| formula | space group | system | functional | distance from the H atom to its nearest neighbour, Zn (charge +1) [Å] | displacement of the H atom from the lattice site (charge +1) [Å] | distance from the H atom to its nearest neighbour, Zn (charge -1) [Å] | displacement of the H atom from the lattice site (charge -1) [Å] |
|---|---|---|---|---|---|---|---|
| MgZn7Se8 | F-43m | H on Se's site, an ordered alloy, on the 16e site with 3 Zn + 1 Mg neighbours at a mean 2.47 Å | DD-RSH-CAM | 1.75 | 0.68 | 1.63 | 1.31 |